## Mg3HfTi2Ir3Ga3 (#44)
WC results
remark: doubtful: it includes the strain energy of another functional's geometry
ΔH_mix relative to MgTiIrGa (F-43m) and MgHfIrGa (F-43m): 1.056 meV atom⁻¹